Computed values

Crystal & Space group & System & Theory & Remark & Result \\
\hline
Ni$_{2}$Zn$_{3}$Ge & Fd$\bar{3}$m, no. 227 & cell and coordinates from the r²SCAN meta-GGA & LAK + Boltzmann transport with a constant mean free path & the same calculation in r2SCAN missed its lab check & ordinary weak-field Hall coefficient at 295 K (negative if electron-like) 2.32 ×10⁻¹⁰ m³/C \\
B2 YIn & Pm-3m & r2SCAN structure & LAK + Boltzmann transport with a constant relaxation time & the same calculation in r2SCAN missed its lab check on Hall coefficients for a constant mean free path & ordinary weak-field Hall coefficient at 295 K (negative if electron-like) -12.2 ×10⁻¹⁰ m³/C \\
Hg & R$\bar{3}$m, no. 166 & cell and coordinates from the r²SCAN meta-GGA & HSE06 + Boltzmann transport with a constant relaxation time & the same calculation in r2SCAN missed its lab check on Hall coefficients for a constant mean free path; the lattice has imaginary phonons at 295 K in one or more functionals & ordinary weak-field Hall coefficient at 295 K (negative if electron-like) (field along a) -0.730 ×10⁻¹⁰ m³/C; ordinary weak-field Hall coefficient at 295 K (negative if electron-like) (field along c) -0.528 ×10⁻¹⁰ m³/C; ordinary weak-field Hall coefficient at 295 K (negative if electron-like) (averaged over directions) -0.663 ×10⁻¹⁰ m³/C \\
LiCu$_{2}$P$_{2}$ & I4/mmm, no. 139 & cell and coordinates from the r²SCAN meta-GGA & PBEsol + Boltzmann transport with a constant mean free path & the same calculation in r2SCAN missed its lab check & ordinary weak-field Hall coefficient at 295 K (negative if electron-like) (field along a) 2.62 ×10⁻¹⁰ m³/C; ordinary weak-field Hall coefficient at 295 K (negative if electron-like) (field along c) 1.49 ×10⁻¹⁰ m³/C; ordinary weak-field Hall coefficient at 295 K (negative if electron-like) (averaged over directions) 2.25 ×10⁻¹⁰ m³/C \\
4H-Ag & P63/mmc & r2SCAN structure & r2SCAN + SOC + Boltzmann transport with a constant mean free path & the same calculation in r2SCAN missed its lab check & ordinary weak-field Hall coefficient at 295 K (negative if electron-like) (field along a) -0.940 ×10⁻¹⁰ m³/C; ordinary weak-field Hall coefficient at 295 K (negative if electron-like) (field along c) -0.535 ×10⁻¹⁰ m³/C; ordinary weak-field Hall coefficient at 295 K (negative if electron-like) (averaged over directions) -0.805 ×10⁻¹⁰ m³/C \\
L12 Cu$_{3}$Au & - & cell and coordinates from the r²SCAN meta-GGA & HSE06 + Boltzmann transport with a constant mean free path & the same calculation in r2SCAN missed its lab check; the mean Hall coefficient's sign depends on the scattering that is assumed & ordinary weak-field Hall coefficient at 295 K (negative if electron-like) 0.011 ×10⁻¹⁰ m³/C \\
MgAuGa & P$\bar{6}$2m, no. 189 & cell and coordinates from the r²SCAN meta-GGA & LAK + Boltzmann transport with a constant relaxation time & the same calculation in r2SCAN missed its lab check on Hall coefficients for a constant mean free path; the mean Hall coefficient's sign depends on the scattering that is assumed & ordinary weak-field Hall coefficient at 295 K (negative if electron-like) (field along a) 0.750 ×10⁻¹⁰ m³/C; ordinary weak-field Hall coefficient at 295 K (negative if electron-like) (field along c) 3.67 ×10⁻¹⁰ m³/C; ordinary weak-field Hall coefficient at 295 K (negative if electron-like) (averaged over directions) 1.73 ×10⁻¹⁰ m³/C \\
Sr$_{5}$Al$_{9}$ & R$\bar{3}$m, no. 166 & cell and coordinates from the r²SCAN meta-GGA & PBEsol + Boltzmann transport with a constant mean free path & the same calculation in r2SCAN missed its lab check; so anisotropic that a polycrystal's value can lie far from the mean & ordinary weak-field Hall coefficient at 295 K (negative if electron-like) (field along a) 3.70 ×10⁻¹⁰ m³/C; ordinary weak-field Hall coefficient at 295 K (negative if electron-like) (field along c) 3.06 ×10⁻¹⁰ m³/C; ordinary weak-field Hall coefficient at 295 K (negative if electron-like) (averaged over directions) 3.48 ×10⁻¹⁰ m³/C \\